First-principles data

When Al0.75Sc0.25N (wurtzite), O content 6.25% of anion sites, compensating cation vacancies 2.08% of cation sites ((0001) film, biaxial strain ε = -1%, one quasi-random cation arrangement in an Al35Sc12N45O3 cell) is calculated with r2SCAN+rVV10 (remark: this method missed its lab check), the electromechanical coupling coefficient k_t² is 10.7 %. We ran HSE06-D3(BJ)//r2SCAN+rVV10 on the reaction O-InMe2* + H2O → O-InMe(OH)* + CH4 (co-reactant's ligand exchange; following O-H* + InMe3 → O-InMe2* + CH4; the grafted In is bonded to one O and one OH of the surface) on hydroxylated rutile SnO2(110) with 4.7 terminal OH and 4.7 bridging OH per nm² (1.29 nm² supercell) (remark: r2SCAN+rVV10 missed its lab check on barriers; a lower path may exist; sensitive to the slab's thickness) and found that its energy barrier measured from the adsorbed state is 1.23 eV, its E_TS relative to separated reactants is 0.50 eV and its activation energy of the reverse reaction starting from the adsorbed products is 1.59 eV. We ran RPBE//rev-vdW-DF2 on the reaction CH2CH(CH2)O* → CH2CHCH2* + O* on Mo(110) (remark: not checked against measurements) and found that its surface reaction energy ΔE, each adsorbate in its own cell is -1.95 eV. We ran rev-vdW-DF2 on the reaction Mo(NH3)(CO)* → Mo(CO)* + NH3* on Mo/N-terminated β-Mo2N(001) (remark: this method puts whole depositions too far uphill; the program warned about an electronic state) and found that its surface reaction energy ΔE, each adsorbate in its own cell is 0.18 eV. When the gas-phase dissociation HfCpCl2 → HfCl2 + Cp is calculated with r2SCAN-D4//ωB97X-D3(BJ) (remark: not checked against measurements), the D_0 is 4.69 eV. We ran ωB97M-V/SMD//B3LYP-D4 on the aqueous cleavage of the Si-N bond of SiF3-N(SiH3)2 (a cluster model of silicon nitride) by NH2OH (by its O) (extra explicit waters: 3, etchant: 1 M, mechanism: associative) (remark: this method missed its lab check; ωB97M-V's Si-N barriers are far below those from measured etch rates) and found that its ΔG‡ component at 25 °C from the electronic energy in vacuum is 44.8 kJ/mol, its continuum solvation correction ΔΔG_solv to the free-energy barrier at 25 °C is 25.4 kJ/mol, its ΔZPE‡ at 25 °C is -14.8 kJ/mol, its thermal enthalpy contribution to ΔG‡ at 25 °C is -0.7 kJ/mol and its −TΔ‡S (25 °C) is 2.3 kJ/mol. When the gas-phase reaction AlH2(OiPr) → AlH2(OH) + propene is calculated with transition-state theory on ωB97M-V//PBE0-D3(BJ) (remark: not checked against measurements), the log10 of the high-pressure-limit rate constant in s⁻¹ at 200 °C is -15.0, the log10 of the high-pressure-limit rate constant in s⁻¹ at 300 °C is -9.9 and the log10 of the high-pressure-limit rate constant in s⁻¹ at 400 °C is -6.4. When the CCHCHCHCO* fragmentation step giving CHCHCHC* + CO* on an Rh(211) slab is calculated with r2SCAN+rVV10//rev-vdW-DF2 (remark: not checked against measurements; the slab's lower magnetic state isn't used), the surface reaction energy ΔE, each adsorbate in its own cell is -0.61 eV. We ran rev-vdW-DF2//r2SCAN+rVV10 on initially bare m-HfO2(-111) after adsorption of 6.9 HF/nm² (1.31 nm² supercell) (remark: a rebuilt layer, which a real surface needn't reach) and found that its modification-induced vacuum level shift, measured against the potential deep inside the slab is 0.35 eV. We ran rev-vdW-DF2 on Ru/1H-NbS2 monolayer with one upper-face S monovacancy (one Ru atom, no substrate) (remark: the same calculation in r2SCAN+rVV10 missed its lab check) and found that its binding strength at the deepest site, measured from the isolated atom (positive if bound) is 5.78 eV, its E_TS (through-sheet penetration, free atom = 0) is -3.92 eV, its relative energy of the deepest site (zero: Ru atom in its bulk) is 1.38 eV, its E_TS for penetration vs. bulk Ru is 3.24 eV, its energy of the lowest-energy site referenced to the adatom on the pristine sheet is -0.29 eV and its energy relative to an adatom on the pristine sheet at the transition state for passing through is 1.57 eV. We ran HSE06 on r2SCAN+rVV10 geometries on wurtzite Ga0.75Sc0.25N doped with 8.33% B on the cation sites (σ = 0, Ga32Sc12B4N48 SQS (one configuration), lowest path found for P reversal of 48 f.u., no constraint on the path) and found that its calculated energy gap (at the transition state) is 3.41 eV. When B1 MgO with 2 substitutional Be on the Mg sublattice per 16-formula-unit supercell (one quasi-random cell, (001) film at +2% biaxial strain, space group P1, pseudocubic axes a ≤ b, single domain at 0 K and fixed strain) is calculated with r2SCAN+rVV10 with PBEsol's Born charges and ε∞ (remark: not checked against measurements; r2SCAN+rVV10 misses the rise in permittivity seen in real (Be,Mg)O films), the large-signal ε_r (E ⊥ film plane, ±1 MV/cm) is 8.34, the out-of-plane induced polarization at 1 MV/cm (stiffer sense) is 0.65 μC/cm² and the dielectric energy storage density under 1 MV/cm perpendicular to the film for the stiffer field sign is 0.32 J/cm³. We ran r2SCAN with semicore states on an O atom (bonded to 2 In and 1 Ga at 1.80 to 2.08 Å) in a-In-Ga-O (cation ratio In:Ga = 2:1) (undefected host, quenched structure no. 1) (remark: such values missed their lab check; a learned potential made the glass) and found that its ¹⁷O NMR quadrupolar coupling parameter C_Q is 4.55 MHz. We ran r2SCAN+rVV10//rev-vdW-DF2 on the reaction Co(EtCp)* → Co* + (EtCp)* on Si-terminated CoSi2(111) (remark: this method puts whole depositions too far uphill) and found that its surface reaction energy ΔE, each adsorbate in its own cell is 0.87 eV. We ran DFT-HSE06 on Sb on Sn's site in free-standing monolayer SnO (remark: a further charge may be stable) and found that its stable charge state at midgap Fermi level is 1 e, its largest stable q (signed) is 1 e and its most negative stable charge state is -2 e. When randomly distributed C_Si substitutional defects in TiSi2 [Fddd, No. 70] (concentration 4% on the silicon sublattice, 2.9 per 100 sites overall) is calculated with DFT-PBEsol, the mass density is 4.17 g/cc and the volume dilatation referred to a perfect lattice of as many sites (uncertain by no less than 0.5 percentage points) is -1.2 %. We ran DFT-r2SCAN on an O atom (bonded to 3 In; 3.01 Å from the defect) at an O vacancy holding one H (charge -1; as H on metal; the missing O was bonded to 3 In and 1 Zn; nearest metals Zn at 1.6 Å, In at 2.1 Å, In at 2.2 Å, In at 3.6 Å and In at 3.7 Å) in amorphous 4:1:1 indium-gallium-zinc oxide (remark: such values missed their lab check; a learned potential made the glass; it may ionize in a larger cell; metals trap two of the electrons, and in HSE06 such forms are almost never as stable as charge +1; includes a lasting rearrangement of the glass; the sign means little, as η is near 1) and found that its ¹⁷O NMR quadrupolar coupling parameter C_Q is 2.17 MHz and its asymmetry parameter η of the electric field gradient tensor is 0.95. We ran ωB97X-D3(BJ) on gaseous NbOBr⁻ (quartet, anion of: bromooxoniobium) and found that its E_ZPE is 0.080 eV. We ran r2SCAN+rVV10 + harmonic transition-state theory on rescaled rev-vdW-DF2 geometries and vibrations on inward diffusion of N at the Si-terminated MnP-type RhSi(011) surface (axes b < a < c, 1.3 N atoms/nm², from its most stable site on the surface to that up to 2.15 Å deep) (remark: not checked against measurements) and found that its base-10 logarithm of the rate constant in s⁻¹ at 200 °C is -6.6, its base-10 logarithm of the rate constant in s⁻¹ at 300 °C is -3.2 and its base-10 logarithm of the rate constant in s⁻¹ at 400 °C is -0.8. When the reaction O-H* + Ru(PhEt)(Et-chd) → O-Ru(PhEt)(Et-chd·H)* (Ru(PhEt)(Et-chd) = (1-ethyl-1,4-cyclohexadiene)(ethylbenzene)ruthenium) on amorphous Ta2O5 with 4.7 OH/nm² (surface cell area 1.27 nm²) is calculated with r2SCAN+rVV10 (remark: a structure isn't fully relaxed; one patch of a glass that a learned potential made; the path runs on past a lower product; the slab has a lower form), the length of the H-C bond created by the reaction, measured in the product is 1.09 Å and the length of the Ru-O bond created by the reaction, measured in the product is 2.37 Å. We ran RPBE on rescaled r2SCAN geometries on one Cl atom captured by the Al monovacancy in TiAl3 [I4/mmm, No. 139] (most stable Al vacancy site, Cl with 4 Ti and 8 Al neighbors) (remark: not checked against measurements) and found that its vacancy trapping energy of interstitial chlorine neglecting zero-point energy (positive when trapping is favorable) is 4.51 eV and its Cl–vacancy binding energy (relative to interstitial Cl, positive for attraction, with r2SCAN ZPE correction) is 4.54 eV. When the point defect As_Ga in corundum-type Ga2O3 (neutral defects at 1e20 cm⁻³) is calculated with HSE06 (partly with r2SCAN force constants) + T-matrix and Boltzmann transport (remark: the same calculation in r2SCAN missed its lab check; may not be converged in the phonon mesh), the phonon thermal conductivity normal to the c-axis at 300 K is 11.8 W/mK and the lattice thermal conductivity along the c axis at 300 K is 13.4 W/mK. We ran transition-state theory on rev-vdW-DF2//r2SCAN+rVV10 on the reaction O-[C4H12NSi]* + RuCp2 → O-Ru(C5H5)* + [C4H12NSi]C5H5 (RuCp2 = bis(cyclopentadienyl)ruthenium) at a full inhibitor layer of bis(dimethylamino)dimethylsilane (bound by SiMe2(NMe2)2 + H* → SiC4H12N* + C2H7N; 0.7 per nm²) on methylated amorphous SiO2 (a model of SiOCH), with 2.8 Si-CH3 and 1.4 OH per nm² (1.45 nm² cell, gas at 10 Pa) (remark: not checked against measurements; a higher saddle may lie on the way; one patch of a glass that a learned potential made; the slab may have a lower form; with estimated vibrations) and found that its log10 of the net turnover frequency in s⁻¹ at 150 °C, neglecting competing reactions is -35.7, its log10 of the net turnover frequency in s⁻¹ at 250 °C, neglecting competing reactions is -28.9 and its log10 of the net turnover frequency in s⁻¹ at 350 °C, neglecting competing reactions is -24.3. When magnesium- and niobium-codoped wurtzite GaN, with 4.17% and 2.08% of cation sites occupied, respectively (zero stress, single Ga45Mg2NbN48 SQS, monodomain state) is calculated with DFT (LDA) (remark: not checked against measurements), the e33 is 0.90 C/m2, the e31 is -0.47 C/m2, the e15 is -0.31 C/m2 and the effective piezoelectric stress coefficient e31,f of a clamped film is -0.71 C/m2. We ran DFT-r2SCAN on an In atom (with a share of the trapped electrons; neighbours O at 2.22, 2.24 and 2.36 Å; nearest metal Ga at 3.05 Å; 2.69 Å from the defect) at interstitial H (charge -1; as a hydroxyl; nearest metals Zn at 2.5 Å, In at 2.5 Å, In at 2.7 Å, Zn at 2.7 Å and Zn at 2.8 Å) in a-InGaZnO4 model prepared by cooling at 270 K/ps (remark: not checked against measurements; a learned potential made the glass; the structure isn't a minimum in HSE06; it may ionize in a larger cell; metals trap two of the electrons, and in HSE06 such forms are almost never as stable as charge +1; includes a lasting rearrangement of the glass; without the cell's charged background, about 0.2 eV higher per unit of positive charge; with the core hole its sign may differ) and found that its initial-state In 1s core-level shift (CLS) from the mean In binding energy in the defect-free film is 0.01 eV and its In 1s binding energy shift without final-state effects, relative to the same atom in the absence of the defect is -0.28 eV. We ran PBE0-D3(BJ)//ωB97X-D3(BJ) on the gas-phase reaction e + GeO(OH)2 → Ge(OH)2 + O⁺ + 2e (remark: not checked against measurements) and found that its 0 K thermochemical threshold energy is 17.22 eV. We ran RPBE at r2SCAN's lattice on the point defect H_i in 4H-SiC (4H polytype, charge +1, Cs symmetry, local vibrational mode: the highest of 3, mainly a stretch of C-H) and found that its harmonic wavenumber is 2668 cm^-1. We ran PBE0-D3(BJ) on gaseous Rh(MeCp)(C2H4)2 and found that its permanent dipole moment is 1.15 D, its energy of the highest-lying occupied molecular orbital is -5.66 eV, its calculated HOMO–LUMO gap is 5.29 eV, its E_ZPVE is 580.4 kJ/mol, its entropy at 298 K and standard pressure is 452 J/(mol K) and its harmonic ν̃ of the most intense IR band is 3133 cm^-1. We ran CCSD(T)//PBE0-D3(BJ) on the gas-phase reaction [BH2(OEt)]2 → 2 BH2(OEt) (remark: not checked against measurements) and found that its dissociation enthalpy at 298 K is 50.4 kJ/mol. We ran DFT-HSE06 on interstitial Pd in rutile TiO2 [P42/mnm] (remark: a further charge may be stable; a lower state may be missing; this method missed its lab check) and found that its upper limit of the stable charge-state range is 4 e and its lowest stable charge state is 0.00 e. When the dissociation of adsorbed MoO into adsorbed Mo and O on Si-terminated Mo3Si(110) is calculated with RPBE//rev-vdW-DF2 (remark: the saddle has no imaginary mode on a rigid slab), the forward activation barrier from the adsorbed reactant is 1.00 eV. We ran transition-state theory on ωB97M(2)//PBE0-D3(BJ) on the gas-phase reaction SiMe3(NHSiMe3) + NH3 → SiMe2(NH2)(NHSiMe3) + CH4 (remark: not checked against measurements; the barrier from the reactants' complex may be much higher) and found that its log10(k′/s⁻¹), with k′ the pseudo-first-order rate constant at 100 Pa co-reactant and 200 °C is -21.2, its log10(k′/s⁻¹), with k′ the pseudo-first-order rate constant at 100 Pa co-reactant and 300 °C is -17.1 and its log10(k′/s⁻¹), with k′ the pseudo-first-order rate constant at 100 Pa co-reactant and 400 °C is -14.2.